Simulation summary

Compound & System & Theory & Remark & Energy relative to the average of the states with one more and one fewer electron (positive means this form is never stable) [eV] \\
\hline
a-InGaZnO (In:Ga:Zn = 2:1:3) & O vacancy (charge +1; the missing O was bonded to 2 In, 1 Ga and 1 Zn; nearest metals In at 2.4 Å, In at 2.4 Å, Zn at 2.5 Å, Ga at 2.7 Å and Ga at 3.2 Å) & DFT-HSE06 & not checked against measurements; a learned potential made the glass; it may ionize in a larger cell & 1.16 \\
InGaZnO4 quenched into the amorphous state at 3 K ps⁻¹ & O vacancy (charge +1; the missing O was bonded to 1 In and 2 Ga; nearest metals Ga at 1.8 Å, Ga at 2.0 Å, In at 2.5 Å, In at 3.2 Å and Ga at 3.7 Å) & DFT-HSE06 & not checked against measurements; a learned potential made the glass & 1.59 \\